{"formula": "Cu2GaInTe4", "sg": "I-42m, #121", "xc": "LDA", "V/N [Å3/atom]": 27.4}
{"formula": "GaMnRh2", "sg": "Fm-3m, #225", "case": "uniaxially strained by +0.75% along [001]", "xc": "HSEsol", "V/N [Å3/atom]": 13.5}
{"formula": "TaS2IBr", "sg": "P-1", "xc": "rev-vdW-DF2", "V/N [Å3/atom]": 26.6}
{"formula": "AgCuPt", "sg": "I4mm, #107", "xc": "HSE06", "V/N [Å3/atom]": 14.8}
{"formula": "F6WZn", "sg": "R-3, #148", "xc": "PBEsol", "V/N [Å3/atom]": 13.3}
{"formula": "Ag5Al", "sg": "P4/mmm, #123", "case": "at 3 GPa", "xc": "PET-MAD-S 1.6 (machine-learned potential)", "V/N [Å3/atom]": 16.4}
{"formula": "gamma-InSe", "sg": "R3m, #160", "xc": "rev-vdW-DF2", "V/N [Å3/atom]": 29.9}
{"formula": "CsF4KO2W", "sg": "Cm, #8", "xc": "optB88-vdW", "V/N [Å3/atom]": 17.5}
{"formula": "AuIr2", "sg": "Fd-3m, #227", "xc": "PBEsol", "V/N [Å3/atom]": 16.1}
{"formula": "B8P5Sb3", "sg": "Pm, #6", "xc": "PET-OMAD-S (machine-learned potential)", "V/N [Å3/atom]": 13.7}
{"formula": "AlAs2In4Sb3", "sg": "Imm2, #44", "xc": "SevenNet-0 (machine-learned potential)", "V/N [Å3/atom]": 32.5}
{"formula": "Tl2O2ClI", "sg": "Pmm2", "xc": "rVV10", "V/N [Å3/atom]": 24.3}